* InGaSSe2 (space group R3m): rev-vdW-DF2 formation energy -0.59 eV atom⁻¹